Calculations on CO2 (R-3c) (at a pressure of 2 GPa) with DSH yield a calculated band gap of 11.95 eV.

Calculations on Sc3TiO (Pm-3m) (fixed Sc3SnO cell) with hybrid DFT (HSE06) yield a calculated band gap of 0.00 eV.

Calculations on Sc3Ga2N5 (I-4m2) (fixed In3Ga2N5 cell) with optPBE-vdW yield a calculated band gap of 1.99 eV.

With HLE17, we obtain for C22H19NOSe (P1) (at a pressure of 2 GPa) a calculated band gap of 2.15 eV.

Experimentally, unstrained ZnSiAs2 (chalcopyrite, I-42d) has a band gap of 1.7 eV (298 K). Calculations on chalcopyrite ZnSiAs2 (ε_[001] = +1.2%, uniaxial) with DFT-PBEsol yield a calculated band gap of 1.10 eV.

Calculations on C27H22N2O (P-1) with TASK yield a calculated band gap of 2.32 eV.

With HSEsol, we obtain for Zn3Hg3S5Se (P1) a calculated band gap of 1.43 eV.

With MS1, we obtain for MgIr2O6 (Cmmm) a calculated band gap of 0.00 eV.

Calculations on HfTaTeSSe2 (Pm) ((001) in-plane biaxial strain of -1.2%) with hybrid DFT (HSE06) yield a calculated band gap of 0.00 eV.

Calculations on Sn3HfSSe7 (Cm) (ε_[010] = +0.5%, uniaxial) with HISS yield a calculated band gap of 0.79 eV.

With HSE06+D3, we obtain for O1-NiO2 (P-3m1) (+1.5% uniaxial strain along [0001]) a calculated band gap of 2.72 eV.

Calculations on MnCd2 (P4/mmm) with hybrid DFT (HSE06) (remark: not the ground state) yield a calculated band gap of 0.00 eV.

With hybrid DFT (HSE06), we obtain for LiCd2InSe4 (I-42m) ((001) in-plane biaxial strain of -1.5%) a calculated band gap of 2.07 eV.

With DFT (LDA), we obtain for Ti3InO (Cmcm) a calculated band gap of 0.00 eV.

With DFT (r2SCAN), we obtain for Ge5SSe2Te2 (R-3m) (at a pressure of 3 GPa) a calculated band gap of 0.00 eV.

With optB88-vdW, we obtain for HgSc2Zr (P4/mmm) a calculated band gap of 0.00 eV.